Simulation summary

Formula	Case	Functional	Remark	Migration energy for exchange with a neighbouring Cu vacancy [eV]
Cu-site Al in amorphous Cu50Zr50	unweighted average over sites	PBEsol on r2SCAN geometries	not checked against measurements; a learned potential made the glass; some hops end in hardly any well; only 2 sites gave a value; sites were chosen for an easy hop of the host's atom	1.49